First-principles data

F1 Ge1 O3 Pb1 Tl1 (P-6m2) (P = 15 GPa) was studied in SCAN0, where its calculated band gap Eg equals 3.31 eV.
Within PBEsol+SOC, Nd1 Pd2 Sn2 (I4/mmm) (under uniaxial strain of -3% in the [100] direction) is found to have a calculated band gap Eg of 0.00 eV.